First-principles data

A F-on-S substitution in zinc-blende ZnS was studied in DFT-HSE06 (remark: this method missed its lab check), where its max. stable charge state q equals 1 e and its q_min (lowest stable charge state) equals -1 e.
Within HISS, interstitial N in baddeleyite (zirconium(IV) oxide) (M_tot = 1 μ_B at q = +4, M_tot = 0 μ_B at q = +3, metastable state at q = +4) (remark: one charge is never the lowest (negative U); the host itself traps this carrier about as well; this method missed its lab check) is found to have a transition level (4+/3+) above Ev of 0.50 eV and a transition level (4+/3+) below Ec of 5.64 eV.
A Ti vacancy defect in tetragonal strontium titanium trioxide (No. 140) (M_tot = 1 μ_B at q = -1, M_tot = 0 μ_B at q = -2, metastable state at q = -1) was studied in DFT-HSE06 (remark: one charge is never the lowest (negative U); depends on the cell's size; may include a distortion of the host itself; such barriers missed their lab check, and real ones can be far lower), where its electron capture barrier Eb (classical, CCD, initial charge state q = -1) equals 0.18 eV.
A complex of a Sc-on-Hf substitution and a C-on-O substitution in monoclinic hafnium(IV) oxide (No. 14) (charge +1, spin 1, on the O site with 3 Hf at a mean 2.08 Å, about C1 symmetry, nucleus: O with 3 Hf at 2.05 to 2.12 Å, 2.74 Å from the atom with the most spin) was studied in DFT-HSE06 (remark: the ground state is unsure; the sign means little, as η is near 1), where its electric quadrupole interaction constant eQV_zz/h of O-17 equals 0.71 MHz and its η_EFG equals 0.95.